r2SCAN-L gives Cs$_{2}$NaWF$_{6}$ [Fm-3m] a formation energy from the elements of -2.50 eV/atom.